First-principles data

InGaZnO₄ (amorphous, low density, 5.24 g/cm³), O atom (bonded to 2 Ga and 1 Zn; 2.88 Å from the defect) at an O vacancy (charge 0; the missing O was bonded to 1 Ga and 2 Zn; nearest metals Ga at 1.4 Å, Zn at 1.6 Å, Zn at 2.4 Å, Zn at 3.2 Å and In at 3.5 Å) / LAK on r2SCAN geometries (remark: such values missed their lab check; a learned potential made the glass) / electric quadrupole coupling constant C_Q of the O-17 nucleus 4.31 MHz
α-cristobalite SiO2(101) with 4.9 single silanols per nm², C atom (in C12H16HfN; bonded to 3 C and Hf; one of 2 alike) of the adsorbed product of the step O-Hf(MeCp)2(OMe)* + NH3 → O-Hf(MeCp)2(NH2)* + MeOH (earlier: Hf(MeCp)2Me(OMe) binds at O-H and loses Me as CH4), coverage 0.61 per nm² / HSE06 ΔSCF on r2SCAN+rVV10 geometries (remark: its lab check passed, but had no case like this; the product may have lower forms) / C 1s XPS binding energy referred to the vacuum level of the surface before adsorption and calibrated to a single measured peak 290.55 eV